Task: estimate the DFT-PBEsol result for Pb2BiTaO6 (space group C2/m) (-2% biaxial strain in the (100) plane).
Answer: mean electron mass 0.46 m_e

Task: estimate the rev-vdW-DF2 result for ZnBi2Se4 (space group R3m) (remark: doubtful).
Answer: mean electron mass 0.78 m_e

Task: estimate the DFT-r2SCAN result for CuCdAlS3 (space group Cm).
Answer: mean electron mass 0.21 m_e

Q: What does TASK give for NaFeAlH6 (space group P312) (+1.5% equibiaxial strain in (0001))?
A: The mean electron mass is 1.14 m_e.

Q: What does DFT-r2SCAN give for ordered CsInAs0.75P0.25 (space group P1) (remark: doubtful)?
A: The mean electron mass is 0.29 m_e.

Task: estimate the DFT-PBEsol result for Ba3ZnAs2O (space group P4/mmm) (at a pressure of 1 GPa) (remark: doubtful: the gap is so narrow that the bands may be inverted).
Answer: mean electron mass 0.39 m_e

Task: estimate the TM result for WSe2 (space group P-6m2) (-1.5% equibiaxial strain in (0001)).
Answer: mean electron mass 0.46 m_e

Q: What does r2SCAN+D3(BJ)-ATM give for C4H5IN2O (space group P-1) (-1.5% equibiaxial strain in (010))?
A: The mean electron mass is 1.46 m_e.

Task: estimate the r2SCAN+D3(BJ) result for C12H6N2O2S (space group P21/c).
Answer: mean electron mass 5.59 m_e

Task: estimate the DFT-PBEsol result for Ga2AlB2As5 (space group P1) (remark: doubtful: the gap is so narrow that the bands may be inverted).
Answer: mean electron mass 0.33 m_e

Task: estimate the BLYP result for CuCN (space group P6mm) (remark: doubtful: it relaxed to a cell whose proportions differ from the given one's by over 8%).
Answer: mean electron mass 0.47 m_e

Task: estimate the DFT-PBEsol result for langasite-type Ca3Al3Si2NbO14 (remark: doubtful).
Answer: mean electron mass 2.50 m_e

Task: estimate the DFT-PBEsol result for Zn3Y2O6 (space group R3m).
Answer: mean electron mass 0.29 m_e

Q: What does rVV10 give for C17H10N5O8Se4 (space group P-1) (at the lattice parameters of C17H10N5O8S4) (remark: doubtful)?
A: The mean electron mass is 4.51 m_e.

Q: What does DFT-PBEsol give for beta-MgMoO4 (space group C2/m) (+1.5% uniaxial strain along [100])?
A: The mean electron mass is 3.14 m_e.

Task: estimate the vdW-DF-C09 result for C2H8N4O3 (space group P21/c) (at a pressure of 1.5 GPa) (remark: doubtful).
Answer: mean electron mass 2.46 m_e

Task: estimate the rev-vdW-DF2 result for PbSnS2 (space group P-1).
Answer: mean electron mass 0.25 m_e

Q: What does DFT-PBEsol give for YSb2O4Cl (space group P4/mmm)?
A: The mean electron mass is 0.25 m_e.

Task: estimate the rMGGAC result for C2F6Hg2O6S2 (space group P-1) (at a pressure of 6 GPa) (remark: doubtful).
Answer: mean electron mass 4.02 m_e

Task: estimate the AK13 result for LiGaSnSe4 (space group Aem2).
Answer: mean electron mass 0.54 m_e

Q: What does DFT-HSE06 give for Cd3Be2Se4Te (space group Imm2)?
A: The mean electron mass is 0.16 m_e.

Q: What does DFT-r2SCAN give for Y2LuScS6 (space group C2/m)?
A: The mean electron mass is 0.56 m_e.

Q: What does AM05 give for MgZn5S6 (space group C222) (-2% [001] uniaxial strain)?
A: The mean electron mass is 0.18 m_e.

Q: What does HLE16 give for ordered Cs1.5Na0.5S (space group P-4m2)?
A: The mean electron mass is 0.48 m_e.